[r2SCAN] interface between RhSi and Si(111), with C segregated at the interface: interface energy = 1.22 J/m²
[r2SCAN] TiNi2Ga on GaAs(001): interface energy = 0.91 J/m²
[r2SCAN] interface between ScGa and AlGaAs2(110): interface energy = 0.01 J/m²
[r2SCAN] interface between RhSb and 3C-SiC(001): interface energy = 1.41 J/m²
[r2SCAN] interface between Be and InAlP2(110): interface energy = 1.57 J/m²
[r2SCAN] interface between VSi2 and O-terminated diamond(001): interface energy = -1.64 J/m²
[r2SCAN] interface between NiSi and BAs(110): interface energy = 0.53 J/m²
[r2SCAN] interface between TiZn3 and AlGaN2(0001): interface energy = 0.02 J/m²
[r2SCAN] interface between TaPt2 and α-Ga2O3(0001): interface energy = 1.35 J/m²
[r2SCAN] interface between Mo and InGaAs2(001): interface energy = 1.26 J/m²
[r2SCAN] interface between WSi2 and Si(110), with Pd segregated at the interface: interface energy = 1.30 J/m²
[r2SCAN] interface between MoIr and GaN(000-1): interface energy = 2.23 J/m²
[r2SCAN] PdSn on SiGe(001): interface energy = 0.73 J/m²
[r2SCAN] interface between Rh2Si and AlAs(001): interface energy = 0.85 J/m²
[r2SCAN] WSi2 on Ga2AsSb(110): interface energy = 1.73 J/m²
[r2SCAN] interface between Ti2Pd and β-Ga2O3(100): interface energy = -2.95 J/m²
[r2SCAN] interface between PtGa2 and H-terminated diamond(111): interface energy = -0.16 J/m²
[r2SCAN] interface between MoIr3 and AlGaN2(000-1): interface energy = 2.18 J/m²
[r2SCAN] Nb3Ga2 on ZnO(10-10): interface energy = 1.25 J/m²
[r2SCAN] interface between TiSi2 and BAs(001): interface energy = 1.25 J/m²
[r2SCAN] interface between Hf5Si3 and GaN(000-1): interface energy = 0.58 J/m²
[r2SCAN] TiPt8 on Ge(111): interface energy = -0.25 J/m²
[r2SCAN] interface between Na and Cd2SeTe(001): interface energy = -2.76 J/m²
[r2SCAN] interface between ScSi and 6H-SiC(000-1): interface energy = 1.98 J/m²